Computed values

crystal, space group, method, remark, net magnetization [Bohr magnetons per atom]
In2MnBaO5, No. 140, r²SCAN, -, 0.00
VTl2CsS4, No. 121, PBE, -, 0.00
VMgSiO4, No. 63, r²SCAN+U, -, 0.00
Ni8Co9Th2, No. 12, r²SCAN, -, 0.96
Cd3PtPd3Tb, No. 166, r²SCAN, 4f moments left out, 0.00
CuPaO4, P4/nmm, r²SCAN+rVV10, -, 0.00
CrPd2O5, No. 12, r²SCAN, -, 0.00
Os2PbO6, No. 65, r²SCAN, -, 0.00